Simulation summary

| Compound | Symmetry | System | Theory | Remark | Result |
|---|---|---|---|---|---|
| Li2CdNb2O7 | I4/mmm | - | GGA-PBE | doubtful | hole effective mass (harmonic mean over directions) 2.254 mₑ |
| Sb4S3Se3 | No. 6 | (001)-plane biaxial strain: +1.2% | PET-OMAD-S+D3(BJ) (machine-learned potential) | - | mean atomic volume 23.5 Å³/atom |
| MgCr4O8 | No. 216 | ferromagnetic configuration | GGA-PBEsol | - | total magnetic moment per atom 0.77 μB/atom |
| Ga3Al3As3Bi2Sb | No. 8 | - | MS2 | doubtful: it includes the strain energy of another functional's geometry | formation energy per atom -0.20 eV per atom |